Relaxed structures from a DFT study of interstitial He at the Si core of the basal 90° Shockley partial in SiC (P63mc)

They can include metastable forms and reference structures, such as a clean host or a free molecule. Learned potentials proposed many of the starting structures, and made any amorphous part.

The defect in the dipole's cell (C448HeSi448), relaxed in r2SCAN:
897
Lattice="19.5304 -20.1947 -1.4829 17.7455 20.1947 1.5496 0 0 12.3107" pbc="T T T"
C 7.011 -2.98 -0.085
Si 5.334 -2.254 -0.104
C 19.105 -17.97 -0.036
Si 20.902 -17.345 -0.036
C 20.984 -15.451 -0.012
C 15.69 -15.424 -0.015
Si 17.463 -14.801 -0.01
Si 22.776 -14.827 -0.005
C 17.499 -12.908 0.012
C 22.814 -12.922 0.022
Si 15.736 -12.276 0.014
Si 21.041 -12.287 0.02
Si 26.389 -12.314 0.045
C 10.428 -10.416 0.024
C 15.735 -10.397 0.033
C 21.05 -10.392 0.04
Si 13.962 -9.779 0.033
Si 19.271 -9.761 0.041
Si 24.618 -9.748 0.049
C 8.647 -7.952 0.005
Si 10.419 -7.357 0.037
C 31.817 -5.316 0.028
Si 6.935 -4.853 -0.033
C 33.741 -2.811 -0.008
C 28.194 -2.591 0.035
Si 31.973 -2.149 -0.022
C 26.399 -10.396 0.052
C 13.94 -7.9 0.051
C 19.247 -7.864 0.061
C 24.614 -7.831 0.065
C 29.974 -7.826 0.052
Si 15.694 -7.259 0.061
Si 21.019 -7.232 0.067
Si 26.398 -7.176 0.067
C 10.411 -5.508 0.062
C 15.642 -5.375 0.086
C 20.961 -5.34 0.089
C 26.381 -5.256 0.084
Si 12.138 -4.819 0.085
Si 17.389 -4.728 0.091
Si 22.727 -4.692 0.099
Si 28.204 -4.59 0.075
C 12.083 -2.934 0.133
C 17.274 -2.835 0.116
C 22.612 -2.798 0.128
Si 15.479 -2.219 0.125
Si 20.787 -2.187 0.121
Si 26.213 -2.067 0.144
C 20.572 -0.303 0.14
Si 18.767 0.323 0.13
Si 10.32 -2.407 0.156
C 15.254 -0.334 0.153
Si 13.427 0.278 0.199
Si 24.042 0.372 0.196
C 25.837 -0.215 0.302
C 9.896 -0.574 0.453
C 8.309 -0.559 1.1
C 29.629 -0.186 1.308
C 4.438 -2.876 1.447
Si 7.89 -2.392 1.441
Si 2.715 -2.214 1.449
C 2.932 -0.318 1.41
Si 4.76 0.293 1.364
Si 31.417 0.39 1.426
C 4.939 2.184 1.428
Si 6.778 2.768 1.437
Si 18.246 -17.333 1.505
C 23.657 -15.471 1.53
C 18.329 -15.441 1.526
Si 14.833 -14.776 1.527
Si 20.11 -14.812 1.531
C 14.857 -12.894 1.549
Si 7.766 -7.351 1.538
C 7.779 -5.495 1.521
C 31.006 -2.758 1.533
Si 34.674 -2.185 1.524
Si 29.22 -2.039 1.513
C 34.883 -0.291 1.487
Si 36.686 0.333 1.499
C 31.589 2.277 1.498
Si 33.362 2.883 1.51
Si 28.166 3.022 1.525
C 6.82 4.676 1.494
C 28.179 4.87 1.54
Si 29.948 5.451 1.538
Si 10.43 10.438 1.543
C 15.801 12.309 1.53
C 21.1 12.283 1.533
Si 17.586 12.931 1.527
Si 22.872 12.887 1.535
Si 12.244 12.975 1.529
C 17.646 14.824 1.505
C 22.909 14.763 1.51
Si 14.103 15.485 1.503
Si 19.437 15.452 1.5
C 19.556 17.349 1.468
Si 17.813 17.995 1.469
C 20.151 -12.913 1.555
C 25.488 -12.945 1.577
Si 13.091 -12.272 1.551
Si 18.382 -12.283 1.555
Si 23.712 -12.295 1.567
C 13.087 -10.406 1.568
C 18.387 -10.394 1.575
C 23.724 -10.389 1.584
Si 11.312 -9.807 1.566
Si 16.612 -9.765 1.576
Si 21.941 -9.755 1.583
Si 27.291 -9.747 1.594
C 11.301 -7.945 1.577
C 16.586 -7.875 1.596
C 21.926 -7.851 1.602
C 27.297 -7.819 1.602
Si 13.052 -7.298 1.592
Si 18.349 -7.243 1.603
Si 23.705 -7.209 1.607
Si 29.084 -7.178 1.594
C 13.017 -5.424 1.62
C 18.291 -5.355 1.626
C 23.661 -5.31 1.628
C 29.106 -5.247 1.594
Si 9.542 -4.918 1.602
Si 14.75 -4.752 1.629
Si 20.049 -4.714 1.633
Si 30.934 -4.659 1.567
Si 25.443 -4.647 1.632
C 10.51 2.085 1.648
C 21.248 2.23 1.647
C 26.431 2.391 1.639
Si 12.304 2.769 1.648
Si 17.7 2.837 1.641
Si 22.986 2.877 1.646
C 12.237 4.672 1.604
C 17.614 4.726 1.612
C 22.921 4.761 1.611
Si 8.627 5.287 1.561
Si 14.021 5.331 1.604
Si 19.379 5.365 1.608
Si 24.663 5.431 1.596
C 8.636 7.219 1.555
C 13.992 7.239 1.579
C 19.339 7.258 1.583
C 24.643 7.301 1.578
C 29.954 7.32 1.558
Si 12.204 7.864 1.57
Si 17.559 7.88 1.579
Si 22.869 7.894 1.579
Si 28.179 7.921 1.562
C 12.207 9.778 1.55
C 17.551 9.771 1.557
C 22.856 9.766 1.562
Si 15.777 10.407 1.551
Si 21.089 10.397 1.556
Si 26.397 10.38 1.566
C 9.557 -3.087 1.666
C 14.65 -2.86 1.662
C 19.929 -2.821 1.657
C 25.344 -2.745 1.674
Si 12.866 -2.26 1.682
Si 18.122 -2.201 1.657
Si 23.48 -2.156 1.671
C 17.918 -0.316 1.671
C 23.216 -0.278 1.721
Si 16.105 0.309 1.683
Si 21.415 0.339 1.683
C 15.937 2.202 1.651
C 12.576 -0.378 1.764
Si 10.705 0.185 1.892
Si 26.624 0.546 1.883
Si 7.492 0.207 2.747
Si 28.835 0.552 2.808
C 5.62 -0.36 2.874
C 19.105 -17.97 3.041
Si 20.902 -17.345 3.041
Si 6.935 -4.853 3.045
C 7.011 -2.98 2.993
Si 5.334 -2.254 2.973
C 32.242 -0.262 2.978
Si 2.075 0.321 2.957
Si 34.04 0.35 3.021
C 7.685 2.105 2.967
C 2.242 2.213 2.98
C 34.207 2.24 3.047
C 29.009 2.398 3.043
Si 4.056 2.826 2.975
Si 30.768 2.945 3.044
Si 5.93 5.333 3.034
C 14.979 14.841 3.045
C 20.29 14.807 3.044
Si 22.071 15.422 3.04
Si 16.781 15.465 3.04
C 16.899 17.363 3.013
C 20.984 -15.451 3.066
C 15.689 -15.424 3.062
Si 17.463 -14.801 3.068
Si 22.776 -14.827 3.073
C 17.499 -12.908 3.09
C 22.814 -12.921 3.1
Si 15.736 -12.276 3.091
Si 21.041 -12.286 3.098
Si 26.389 -12.315 3.123
C 10.428 -10.415 3.101
C 15.735 -10.397 3.11
C 21.051 -10.391 3.118
C 26.399 -10.397 3.129
Si 13.962 -9.779 3.111
Si 19.271 -9.76 3.118
Si 24.619 -9.747 3.127
C 8.647 -7.952 3.083
C 13.939 -7.9 3.129
C 19.248 -7.864 3.138
C 24.615 -7.83 3.142
C 29.976 -7.829 3.132
Si 10.419 -7.357 3.115
Si 15.694 -7.259 3.138
Si 21.02 -7.231 3.144
Si 26.4 -7.177 3.144
C 10.411 -5.508 3.139
C 31.819 -5.318 3.107
Si 28.182 -4.575 3.12
C 33.741 -2.812 3.07
C 28.172 -2.601 3.084
Si 31.974 -2.149 3.056
Si 9.545 2.692 3.139
C 9.528 4.626 3.118
C 14.935 4.71 3.149
C 25.545 4.833 3.136
C 30.812 4.818 3.072
Si 11.32 5.296 3.133
Si 16.709 5.353 3.145
Si 22.03 5.382 3.146
Si 27.3 5.467 3.09
C 11.311 7.22 3.111
C 16.671 7.252 3.121
C 21.996 7.268 3.122
C 27.295 7.327 3.099
Si 9.531 7.865 3.095
Si 14.885 7.872 3.115
Si 20.22 7.883 3.119
Si 25.519 7.913 3.112
C 9.537 9.788 3.083
C 14.883 9.772 3.093
C 20.208 9.767 3.098
C 25.511 9.773 3.106
Si 13.106 10.416 3.087
Si 18.439 10.403 3.092
Si 23.737 10.386 3.098
C 13.129 12.328 3.07
C 18.459 12.299 3.069
C 23.739 12.259 3.079
Si 14.922 12.944 3.065
Si 20.235 12.918 3.068
C 15.642 -5.375 3.164
C 20.965 -5.339 3.166
C 26.384 -5.255 3.159
Si 12.137 -4.819 3.162
Si 17.389 -4.728 3.169
Si 22.734 -4.692 3.174
C 12.083 -2.934 3.21
C 17.274 -2.835 3.194
C 22.616 -2.799 3.205
Si 10.32 -2.407 3.234
Si 15.479 -2.219 3.203
Si 20.789 -2.187 3.198
Si 26.224 -2.074 3.212
C 15.253 -0.334 3.231
C 20.573 -0.303 3.217
Si 18.767 0.323 3.208
C 13.245 2.17 3.199
C 18.604 2.215 3.184
C 23.866 2.261 3.191
Si 15.019 2.818 3.184
Si 20.356 2.851 3.18
Si 25.569 2.971 3.175
C 20.275 4.738 3.151
Si 13.426 0.278 3.276
Si 24.046 0.37 3.273
C 25.841 -0.218 3.379
C 9.896 -0.574 3.53
C 8.309 -0.559 4.178
C 29.624 -0.193 4.381
Si 4.76 0.293 4.441
C 4.438 -2.876 4.524
Si 7.89 -2.392 4.519
Si 2.715 -2.214 4.527
C 2.932 -0.318 4.487
Si 31.414 0.387 4.502
C 4.939 2.184 4.506
Si 6.778 2.767 4.515
C 19.557 17.349 4.546
Si 17.814 17.995 4.546
C 18.009 19.892 4.519
Si 18.246 -17.333 4.583
C 23.657 -15.471 4.608
C 18.329 -15.441 4.603
Si 14.833 -14.776 4.605
Si 20.11 -14.812 4.608
C 14.857 -12.894 4.627
C 20.151 -12.913 4.632
Si 13.091 -12.272 4.628
Si 18.382 -12.283 4.633
Si 23.712 -12.295 4.644
C 13.087 -10.406 4.645
Si 11.312 -9.807 4.643
Si 7.766 -7.35 4.615
C 7.779 -5.495 4.598
Si 30.929 -4.659 4.64
C 31.002 -2.758 4.607
Si 34.674 -2.185 4.602
Si 29.211 -2.05 4.579
C 34.884 -0.291 4.565
Si 36.686 0.333 4.576
C 31.588 2.276 4.575
Si 33.361 2.882 4.588
Si 28.166 3.023 4.603
C 6.82 4.676 4.571
C 28.178 4.87 4.618
Si 8.627 5.287 4.638
Si 29.948 5.452 4.616
C 8.636 7.219 4.633
C 29.954 7.321 4.636
Si 12.205 7.863 4.647
Si 28.179 7.922 4.64
C 12.208 9.777 4.628
C 17.551 9.771 4.635
C 22.856 9.766 4.64
Si 10.431 10.435 4.622
Si 15.777 10.407 4.628
Si 21.089 10.397 4.633
Si 26.397 10.38 4.643
C 15.802 12.309 4.607
C 21.1 12.283 4.611
Si 17.586 12.931 4.604
Si 22.872 12.887 4.612
Si 12.245 12.973 4.606
C 17.647 14.824 4.582
C 22.909 14.763 4.588
Si 14.105 15.485 4.581
Si 19.437 15.452 4.577
C 25.488 -12.945 4.654
C 18.387 -10.394 4.653
C 23.725 -10.389 4.661
Si 16.612 -9.765 4.654
Si 21.941 -9.754 4.661
Si 27.291 -9.748 4.672
C 11.301 -7.945 4.654
C 16.586 -7.875 4.674
C 21.927 -7.85 4.68
C 27.297 -7.819 4.678
Si 13.052 -7.298 4.67
Si 18.35 -7.243 4.68
Si 23.706 -7.209 4.685
Si 29.082 -7.173 4.667
C 13.017 -5.424 4.697
C 18.292 -5.355 4.703
C 23.663 -5.31 4.705
C 29.096 -5.237 4.654
Si 9.542 -4.918 4.679
Si 14.75 -4.752 4.707
Si 20.05 -4.714 4.709
Si 25.445 -4.645 4.708
C 9.557 -3.087 4.744
C 14.65 -2.86 4.739
C 19.93 -2.821 4.733
C 25.349 -2.745 4.746
Si 18.122 -2.201 4.734
Si 23.484 -2.156 4.747
C 17.918 -0.316 4.748
C 10.51 2.085 4.726
C 15.937 2.202 4.728
C 21.248 2.23 4.724
C 26.431 2.391 4.716
Si 12.304 2.769 4.725
Si 17.7 2.837 4.718
Si 22.986 2.877 4.723
C 12.237 4.672 4.682
C 17.614 4.726 4.689
C 22.921 4.761 4.688
Si 14.021 5.331 4.681
Si 19.379 5.365 4.685
Si 24.663 5.432 4.674
C 13.992 7.239 4.657
C 19.339 7.258 4.661
C 24.643 7.301 4.655
Si 17.559 7.879 4.656
Si 22.869 7.894 4.657
Si 12.866 -2.26 4.759
C 12.576 -0.378 4.842
C 23.217 -0.278 4.799
Si 16.105 0.309 4.761
Si 21.417 0.338 4.76
Si 10.705 0.185 4.97
Si 26.624 0.546 4.961
Si 7.492 0.207 5.825
Si 28.835 0.551 5.883
C 5.62 -0.36 5.952
Si 2.075 0.321 6.035
C 7.685 2.105 6.045
C 19.105 -17.97 6.119
Si 20.902 -17.346 6.119
C 20.984 -15.451 6.143
C 15.69 -15.424 6.14
Si 17.463 -14.801 6.146
Si 6.935 -4.853 6.122
C 7.011 -2.98 6.071
C 33.741 -2.812 6.146
Si 5.334 -2.254 6.051
Si 31.973 -2.149 6.131
C 32.241 -0.262 6.054
Si 34.039 0.349 6.098
C 2.242 2.213 6.058
C 34.207 2.24 6.124
C 29.009 2.397 6.119
Si 4.056 2.826 6.053
Si 30.768 2.944 6.121
C 30.812 4.817 6.149
Si 5.93 5.332 6.111
C 13.13 12.327 6.147
C 18.459 12.299 6.147
Si 14.923 12.944 6.143
Si 20.235 12.918 6.145
C 14.981 14.84 6.122
C 20.291 14.807 6.121
Si 22.071 15.422 6.118
Si 16.782 15.465 6.117
C 16.899 17.363 6.091
Si 22.776 -14.827 6.151
C 17.499 -12.908 6.168
C 22.814 -12.921 6.177
Si 15.736 -12.276 6.169
Si 21.041 -12.287 6.175
Si 26.389 -12.315 6.201
C 10.428 -10.416 6.179
C 15.735 -10.397 6.188
C 21.051 -10.391 6.195
C 26.399 -10.397 6.207
Si 13.962 -9.779 6.188
Si 19.271 -9.76 6.196
Si 24.619 -9.748 6.204
C 8.647 -7.952 6.16
C 13.939 -7.9 6.207
C 19.248 -7.864 6.216
C 24.615 -7.83 6.22
C 29.977 -7.83 6.204
Si 10.419 -7.357 6.193
Si 15.694 -7.259 6.216
Si 21.02 -7.231 6.221
Si 26.4 -7.177 6.221
C 10.411 -5.508 6.217
C 15.642 -5.375 6.241
C 20.964 -5.339 6.243
C 26.384 -5.255 6.233
C 31.819 -5.318 6.18
Si 12.137 -4.819 6.24
Si 17.389 -4.728 6.246
Si 22.733 -4.693 6.25
Si 28.182 -4.575 6.186
C 28.172 -2.601 6.155
Si 9.545 2.692 6.217
C 9.528 4.626 6.196
C 14.935 4.71 6.227
C 20.275 4.738 6.229
C 25.545 4.833 6.214
Si 11.32 5.296 6.211
Si 16.71 5.353 6.223
Si 22.03 5.382 6.223
Si 27.3 5.467 6.168
C 11.311 7.22 6.188
C 16.671 7.252 6.198
C 21.996 7.268 6.199
C 27.294 7.327 6.177
Si 9.53 7.864 6.172
Si 14.885 7.872 6.192
Si 20.22 7.883 6.196
Si 25.519 7.913 6.19
C 9.537 9.786 6.161
C 14.883 9.772 6.171
C 20.208 9.767 6.176
C 25.511 9.773 6.183
Si 13.106 10.415 6.164
Si 18.439 10.403 6.17
Si 23.737 10.386 6.176
C 23.739 12.259 6.156
C 12.083 -2.934 6.288
C 17.274 -2.835 6.271
C 22.615 -2.799 6.279
Si 10.32 -2.407 6.312
Si 15.479 -2.219 6.28
Si 20.788 -2.187 6.274
Si 26.224 -2.074 6.285
C 15.253 -0.334 6.308
C 20.573 -0.303 6.294
Si 18.767 0.323 6.285
C 13.245 2.17 6.277
C 18.604 2.215 6.261
C 23.866 2.261 6.269
Si 15.019 2.818 6.262
Si 20.356 2.851 6.258
Si 25.57 2.971 6.253
Si 13.426 0.278 6.354
Si 24.046 0.37 6.351
C 25.841 -0.219 6.456
C 9.896 -0.574 6.608
C 8.309 -0.559 7.255
C 29.625 -0.19 7.455
Si 4.76 0.293 7.519
C 4.438 -2.876 7.602
Si 7.89 -2.392 7.597
Si 2.715 -2.214 7.605
Si 29.216 -2.044 7.65
C 2.932 -0.318 7.565
C 34.883 -0.291 7.642
Si 31.415 0.388 7.579
C 4.939 2.184 7.584
Si 6.778 2.767 7.593
C 6.82 4.676 7.649
C 19.557 17.349 7.623
Si 17.814 17.995 7.624
C 18.009 19.891 7.597
Si 18.246 -17.333 7.66
C 23.657 -15.471 7.686
C 18.329 -15.441 7.681
Si 14.833 -14.777 7.682
Si 20.11 -14.812 7.686
C 14.857 -12.894 7.704
C 20.151 -12.913 7.709
C 25.488 -12.945 7.732
Si 13.091 -12.272 7.706
Si 18.382 -12.283 7.71
Si 23.712 -12.295 7.722
C 13.087 -10.406 7.723
C 18.387 -10.394 7.73
C 23.724 -10.39 7.738
Si 11.312 -9.807 7.721
Si 16.612 -9.765 7.731
Si 21.941 -9.755 7.738
Si 27.291 -9.748 7.749
C 11.301 -7.945 7.732
Si 7.766 -7.351 7.693
Si 13.052 -7.298 7.748
Si 29.084 -7.179 7.74
C 7.779 -5.495 7.676
C 29.106 -5.248 7.715
Si 30.934 -4.66 7.714
C 31.005 -2.759 7.681
Si 34.674 -2.185 7.679
Si 36.686 0.333 7.654
C 31.588 2.276 7.652
Si 33.362 2.882 7.665
Si 28.167 3.022 7.68
C 28.179 4.87 7.696
Si 8.627 5.287 7.716
Si 29.948 5.451 7.694
C 8.636 7.219 7.71
C 13.992 7.239 7.734
C 19.339 7.258 7.739
C 24.643 7.301 7.733
C 29.954 7.32 7.714
Si 12.205 7.863 7.725
Si 17.559 7.879 7.734
Si 22.869 7.894 7.735
Si 28.179 7.921 7.718
C 12.208 9.776 7.706
C 17.551 9.771 7.712
C 22.856 9.766 7.718
Si 10.431 10.435 7.698
Si 15.777 10.407 7.706
Si 21.089 10.397 7.711
Si 26.397 10.38 7.721
C 15.802 12.309 7.685
C 21.1 12.283 7.689
Si 17.586 12.931 7.682
Si 22.872 12.887 7.69
Si 12.245 12.973 7.682
C 17.647 14.824 7.66
C 22.909 14.763 7.666
Si 14.104 15.485 7.656
Si 19.437 15.452 7.655
C 16.586 -7.875 7.751
C 21.925 -7.851 7.757
C 27.297 -7.821 7.755
Si 18.349 -7.243 7.758
Si 23.704 -7.21 7.762
C 13.017 -5.424 7.775
C 18.291 -5.355 7.78
C 23.66 -5.31 7.782
Si 9.542 -4.918 7.757
Si 14.75 -4.752 7.785
Si 20.049 -4.714 7.786
Si 25.442 -4.648 7.783
C 9.557 -3.087 7.822
C 14.65 -2.859 7.817
C 19.929 -2.821 7.81
C 25.342 -2.746 7.816
Si 12.866 -2.26 7.837
Si 18.122 -2.201 7.811
Si 23.479 -2.157 7.822
C 17.918 -0.316 7.825
Si 16.105 0.309 7.838
Si 21.415 0.339 7.837
C 10.51 2.085 7.804
C 15.937 2.202 7.806
C 21.248 2.23 7.802
C 26.431 2.391 7.793
Si 12.304 2.769 7.803
Si 17.7 2.837 7.796
Si 22.986 2.878 7.801
C 12.237 4.672 7.76
C 17.614 4.726 7.767
C 22.92 4.761 7.766
Si 14.021 5.331 7.759
Si 19.379 5.365 7.763
Si 24.663 5.431 7.752
C 12.576 -0.378 7.92
C 23.215 -0.278 7.876
Si 10.705 0.185 8.047
Si 26.623 0.547 8.037
Si 7.492 0.207 8.902
C 5.62 -0.36 9.03
Si 28.835 0.548 8.961
C 7.011 -2.98 9.148
Si 5.334 -2.254 9.129
C 32.24 -0.262 9.131
Si 2.075 0.321 9.113
C 7.685 2.105 9.122
C 2.242 2.213 9.136
Si 4.056 2.826 9.131
C 19.104 -17.97 9.197
Si 20.902 -17.345 9.197
C 20.984 -15.451 9.221
C 15.69 -15.424 9.218
Si 17.463 -14.801 9.223
Si 22.776 -14.827 9.228
C 17.499 -12.908 9.245
Si 15.736 -12.276 9.247
C 8.647 -7.952 9.238
Si 6.935 -4.853 9.2
Si 28.201 -4.594 9.231
C 33.741 -2.811 9.223
C 28.19 -2.593 9.208
Si 31.974 -2.149 9.208
Si 34.039 0.349 9.176
C 34.207 2.24 9.202
C 29.009 2.395 9.197
Si 30.768 2.944 9.199
C 30.812 4.817 9.227
Si 5.93 5.333 9.189
Si 27.3 5.467 9.246
Si 9.531 7.865 9.25
C 9.537 9.788 9.238
C 14.883 9.772 9.248
Si 13.106 10.416 9.242
Si 18.439 10.403 9.247
C 13.129 12.328 9.224
C 18.458 12.299 9.225
C 23.739 12.259 9.234
Si 14.922 12.944 9.22
Si 20.235 12.918 9.223
C 14.979 14.841 9.199
C 20.291 14.807 9.199
Si 22.071 15.422 9.196
Si 16.781 15.465 9.195
C 16.899 17.363 9.168
C 22.814 -12.922 9.255
Si 21.041 -12.287 9.253
Si 26.389 -12.314 9.279
C 10.428 -10.416 9.257
C 15.735 -10.397 9.266
C 21.05 -10.392 9.272
C 26.399 -10.396 9.285
Si 13.962 -9.779 9.266
Si 19.271 -9.761 9.273
Si 24.618 -9.749 9.282
C 13.94 -7.9 9.284
C 19.247 -7.864 9.293
C 24.612 -7.833 9.297
C 29.975 -7.826 9.284
Si 10.419 -7.357 9.27
Si 15.694 -7.259 9.293
Si 21.019 -7.232 9.299
Si 26.396 -7.178 9.296
C 10.411 -5.508 9.295
C 15.642 -5.375 9.319
C 20.961 -5.34 9.32
C 26.377 -5.262 9.304
C 31.817 -5.317 9.258
Si 12.138 -4.819 9.318
Si 17.389 -4.728 9.324
Si 22.727 -4.693 9.325
C 17.274 -2.835 9.349
C 18.604 2.215 9.339
C 23.865 2.263 9.346
Si 9.545 2.692 9.294
Si 15.019 2.818 9.339
Si 20.355 2.852 9.335
Si 25.569 2.97 9.331
C 9.528 4.626 9.274
C 14.935 4.71 9.304
C 20.275 4.738 9.306
C 25.545 4.832 9.291
Si 11.32 5.296 9.289
Si 16.709 5.353 9.3
Si 22.03 5.382 9.301
C 11.311 7.22 9.266
C 16.671 7.252 9.276
C 21.996 7.268 9.277
C 27.295 7.327 9.255
Si 14.885 7.872 9.27
Si 20.22 7.883 9.274
Si 25.519 7.913 9.268
C 20.208 9.767 9.254
C 25.511 9.773 9.261
Si 23.738 10.386 9.254
C 12.083 -2.934 9.366
C 22.612 -2.799 9.357
Si 10.32 -2.407 9.389
Si 15.479 -2.219 9.358
Si 20.787 -2.187 9.352
Si 26.204 -2.061 9.351
C 15.254 -0.334 9.386
C 20.572 -0.303 9.372
Si 13.427 0.278 9.432
Si 18.767 0.323 9.363
Si 24.04 0.373 9.429
C 13.245 2.17 9.355
C 25.835 -0.212 9.532
C 9.896 -0.574 9.686
C 8.309 -0.559 10.333
C 29.626 -0.191 10.537
C 2.932 -0.318 10.643
Si 4.76 0.293 10.597
Si 18.246 -17.333 10.738
C 4.438 -2.876 10.68
Si 7.89 -2.392 10.674
Si 2.715 -2.214 10.682
Si 29.225 -2.047 10.732
C 34.883 -0.291 10.72
Si 36.686 0.333 10.731
Si 31.416 0.388 10.657
C 4.939 2.184 10.661
C 31.588 2.276 10.73
Si 6.778 2.768 10.67
Si 33.362 2.882 10.743
C 6.82 4.676 10.726
C 17.646 14.824 10.738
C 22.909 14.763 10.744
Si 14.103 15.485 10.735
Si 19.437 15.452 10.733
C 19.556 17.349 10.701
Si 17.813 17.995 10.702
C 18.009 19.892 10.675
C 23.657 -15.471 10.763
C 18.329 -15.441 10.759
Si 14.833 -14.776 10.76
Si 20.11 -14.812 10.764
C 14.857 -12.894 10.782
C 20.151 -12.913 10.787
C 25.488 -12.945 10.81
Si 13.091 -12.272 10.784
Si 18.382 -12.283 10.788
Si 23.712 -12.295 10.8
C 13.087 -10.406 10.8
C 18.387 -10.394 10.808
C 23.724 -10.39 10.817
Si 11.312 -9.807 10.798
Si 16.612 -9.765 10.809
Si 21.94 -9.757 10.816
Si 27.291 -9.745 10.827
C 11.301 -7.945 10.81
C 16.586 -7.875 10.829
C 21.923 -7.854 10.835
C 27.296 -7.817 10.833
Si 7.766 -7.351 10.771
Si 13.052 -7.298 10.825
Si 18.349 -7.243 10.836
Si 23.7 -7.217 10.84
Si 29.081 -7.169 10.822
C 7.779 -5.495 10.754
C 29.097 -5.234 10.81
Si 9.542 -4.918 10.835
Si 30.929 -4.661 10.795
He 27.242 -3.682 10.806
C 31.01 -2.759 10.761
Si 34.673 -2.185 10.757
Si 28.167 3.02 10.758
C 12.237 4.672 10.837
C 17.614 4.726 10.845
C 22.92 4.762 10.844
C 28.179 4.869 10.774
Si 8.627 5.287 10.794
Si 14.021 5.331 10.837
Si 19.379 5.365 10.841
Si 24.663 5.431 10.829
Si 29.948 5.451 10.771
C 8.636 7.219 10.788
C 13.992 7.239 10.812
C 19.339 7.258 10.816
C 24.643 7.301 10.811
C 29.954 7.32 10.792
Si 12.204 7.864 10.803
Si 17.559 7.879 10.812
Si 22.869 7.894 10.812
Si 28.179 7.921 10.795
C 12.207 9.778 10.783
C 17.551 9.771 10.79
C 22.856 9.766 10.795
Si 10.43 10.438 10.777
Si 15.777 10.407 10.784
Si 21.089 10.397 10.789
Si 26.397 10.38 10.799
C 15.801 12.309 10.763
C 21.1 12.283 10.767
Si 17.586 12.931 10.76
Si 22.872 12.887 10.768
Si 12.244 12.974 10.76
C 13.017 -5.424 10.853
C 18.291 -5.356 10.859
C 23.644 -5.319 10.861
Si 14.75 -4.752 10.862
Si 20.049 -4.714 10.865
Si 25.405 -4.661 10.862
C 9.557 -3.087 10.899
C 14.65 -2.86 10.895
C 19.93 -2.821 10.889
C 25.318 -2.738 10.9
Si 12.867 -2.26 10.915
Si 18.122 -2.201 10.889
Si 23.473 -2.151 10.903
C 17.918 -0.316 10.903
Si 16.105 0.309 10.916
Si 21.413 0.34 10.916
C 10.51 2.085 10.881
C 15.937 2.202 10.883
C 21.247 2.231 10.88
C 26.431 2.389 10.872
Si 12.304 2.769 10.881
Si 17.7 2.837 10.874
Si 22.985 2.878 10.879
C 12.577 -0.378 10.997
C 23.211 -0.274 10.954
Si 10.705 0.185 11.125
Si 26.623 0.544 11.117
Si 7.492 0.207 11.98
Si 28.835 0.547 12.042
C 5.62 -0.36 12.107
C 32.241 -0.261 12.211
Si 2.075 0.321 12.19
C 7.685 2.105 12.2
C 2.242 2.213 12.213
Si 4.056 2.826 12.208
C 16.898 17.363 12.246
Si 34.039 0.35 12.254
C 34.207 2.24 12.28
C 29.009 2.395 12.275
Si 30.768 2.944 12.277
C 30.812 4.817 12.305
Si 5.93 5.333 12.267
Si 27.3 5.467 12.323
C 11.31 7.22 12.344
C 27.295 7.327 12.333
Si 9.53 7.866 12.328
Si 14.885 7.873 12.348
Si 25.519 7.913 12.345
C 9.537 9.789 12.316
C 14.883 9.772 12.326
C 20.207 9.767 12.331
C 25.511 9.773 12.339
Si 13.105 10.417 12.32
Si 18.438 10.403 12.325
Si 23.738 10.386 12.331
C 13.128 12.329 12.302
C 18.458 12.299 12.303
C 23.739 12.259 12.312
Si 14.921 12.944 12.298
Si 20.235 12.918 12.301
C 14.978 14.841 12.278
C 20.29 14.807 12.277
Si 22.071 15.422 12.273
Si 16.781 15.465 12.273
C 13.245 2.17 12.432
C 18.604 2.215 12.417
C 23.865 2.262 12.424
Si 9.545 2.692 12.372
Si 15.019 2.818 12.417
Si 20.355 2.852 12.414
Si 25.569 2.971 12.408
C 9.528 4.626 12.351
C 14.935 4.71 12.382
C 20.275 4.738 12.384
C 25.545 4.832 12.369
Si 11.32 5.297 12.366
Si 16.709 5.353 12.378
Si 22.03 5.382 12.379
C 16.671 7.252 12.354
C 21.996 7.268 12.355
Si 20.22 7.883 12.352
C 18.009 19.892 13.752
